Computed values

## 2H-AlN, scandium-on-aluminum substitution next to hydrogen at an interstitial site, net magnetization 0 μB (q = +1), 1 μB (q = 0), metastable geometry for q = 0
hybrid DFT (HSE06) results
remark: one charge is never the lowest (negative U); the carrier changes its orbital on the way; such barriers missed their lab check, and real ones can be far lower
Marcus barrier height for electron trapping at the defect with charge +1: 0.01 eV

## Pca2_1 Hf0.5Zr0.5O2 (101) slab in vacuum (4 cation layers), polarization along c, alternating Hf and Zr planes, 1 F⁻ adsorbed on the positive surface and as many O replaced by F on the negative surface per 37 Å² cell
LDA on r²SCAN+rVV10 geometries results
remark: not checked against measurements; the bare film is only metastable
formation energy per surface charge pair from the bare film and HF, with H2O as byproduct (negative values are favorable): -3.420 eV